Calculated properties

Task: estimate the r²SCAN result for interstitial H near the interface of Al2O3 on In-terminated InP(001) (0.5 Å into the amorphous Al2O3 from interface 2, the lower cation-terminated (001) face of InP against Al2O3, bonded to 1 O at charge +1) (remark: one site in one model; shallow levels aren't counted; includes a wider rearrangement of the stack).
Answer: q (E_VBM ≤ EF ≤ E_CBM, InP) 1 e